r2SCAN meta-GGA gives Pb_Sc in N₂ScTi (space group P4/mmm, No. 123) (1/8 substitution) a N(E) within ~0.4 eV of E_F of 0.323 states/eV per atom. PBE+D3(BJ) predicts that Pt₃Se₅Te (space group R3, No. 146) (remark: doubtful) has a N(E) within ~0.4 eV of E_F of 0.279 states/eV per atom. LAK predicts that neutral Co_Ni in CoNiSi₄ (space group R3̄m, No. 166) (24-atom supercell) has a N(E) within ~0.4 eV of E_F of 0.218 states/eV per atom. PBE+D3(BJ) gives S₈Sn₂TiZr (space group P2/m, No. 10) a N(E) within ~0.4 eV of E_F of 0.158 states/eV per atom. DFT-LDA gives Al₂BInSb₄ (space group R3m, No. 160) (remark: doubtful) a N(E) within ~0.4 eV of E_F of 0.085 states/eV per atom. PBE+D3(BJ) predicts that NbSSe₃Sn (space group Pm, No. 6) has a N(E) within ~0.4 eV of E_F of 0.367 states/eV per atom and a ΔH_mix relative to NbSnS₄ (P2/m) and NbSnSe₄ (P2/m) of -5.237 meV atom⁻¹. rev-vdW-DF2 gives A15 Nb₃Pb a N(E) within ~0.4 eV of E_F of 1.231 states/eV per atom. r2SCAN meta-GGA predicts that Fe₂MnNi₆Pd₃ (space group Pm, No. 6) has a N(E) within ~0.4 eV of E_F of 0.530 states/eV per atom, a spin polarization P close to the Fermi level of -46.46 % and a largest atomic spin magnetic moment of 3.786 Bohr magnetons. DFT (PBEsol) predicts that Zn_Ag in AgBaIn₂Ir (space group I4mm, No. 107) (1/5 substitution) has a N(E) within ~0.4 eV of E_F of 0.607 states/eV per atom. r2SCAN meta-GGA gives MoN₂Ti (space group P3m1, No. 156) a N(E) within ~0.4 eV of E_F of 0.477 states/eV per atom. revPBE gives Lu_Hf in C₃HfNbTa (space group P3m1, No. 156) (1/4 substitution) a N(E) within ~0.4 eV of E_F of 0.279 states/eV per atom. PBE+D3(BJ) gives MoS₄V (space group P6̄m2, No. 187) a N(E) within ~0.4 eV of E_F of 0.293 states/eV per atom, a spin polarization P close to the Fermi level of -19.10 % and a largest atomic spin magnetic moment of 0.693 Bohr magnetons. DFT-LDA predicts that neutral Gaᵢ in θ-CuGa₂ (space group P4/mmm, No. 123) (24-atom supercell) has a N(E) within ~0.4 eV of E_F of 0.265 states/eV per atom. DFT (PBEsol) predicts that a neutral Cu vacancy (site 4 of 4) in Cu6SnGe (space group Pmm2) (32-atom cell) has a N(E) within ~0.4 eV of E_F of 0.282 states/eV per atom. PW91 gives MoSi₈W₃ (space group Cmmm, No. 65) a N(E) within ~0.4 eV of E_F of 0.130 states/eV per atom. DFT (PBEsol) gives BaMg₂PbSb (space group Pmm2, No. 25) a N(E) within ~0.4 eV of E_F of 0.217 states/eV per atom. optB88-vdW gives C_N (next to 4 Hf and 2 W) in HfN₂W (space group Pmm2, No. 25) (1/16 substitution) (remark: doubtful) a N(E) within ~0.4 eV of E_F of 0.134 states/eV per atom. SCAN gives Co₂Zr (space group Fd3̄m, No. 227) a N(E) within ~0.4 eV of E_F of 1.183 states/eV per atom. r²SCAN+rVV10 gives Ta_Nb in HfN₂Nb (space group P6̄m2, No. 187) (25% Ta-doped) a N(E) within ~0.4 eV of E_F of 0.352 states/eV per atom. WC predicts that C_Al in AlRe₃ (space group Cmcm, No. 63) (1/6 substitution) has a N(E) within ~0.4 eV of E_F of 0.671 states/eV per atom. LAK gives Cd substituting for In (next to 3 As and 3 P) in In3P2As (space group P-3m1) (16.7% Cd) a N(E) within ~0.4 eV of E_F of 0.452 states/eV per atom. r2SCAN meta-GGA predicts that trigonal Bi₂Pt (space group P31m, No. 157) has a N(E) within ~0.4 eV of E_F of 0.388 states/eV per atom. r²SCAN+SOC gives neutral V_W in BW₂ (space group I4/mcm, No. 140) (24-atom supercell) a N(E) within ~0.4 eV of E_F of 0.439 states/eV per atom. DFT (PBEsol) gives GaInP₂Sn₄ (space group P6̄m2, No. 187) a N(E) within ~0.4 eV of E_F of 0.433 states/eV per atom.